DFT results

Crystal  Space group  System  Method  Result
tetragonal Co$_4$WTi$_5$  P4/mmm, No. 123  -  r2SCAN  energy of formation -0.2 eV per atom
hexagonal NbKS$_2$  P$\bar{6}$m2, No. 187  -  MS2  energy of formation -1.3 eV per atom
monoclinic Zn$_3$NaRbO$_4$  Cm, No. 8  -  HSE06  calculated smallest direct gap 2.900 eV
rhombohedral Al$_3$Ga$_2$InP$_6$  R3, No. 146  cell parameters taken from InGa$_2$Al$_3$As$_6$  r2SCAN  bulk modulus 51 GPa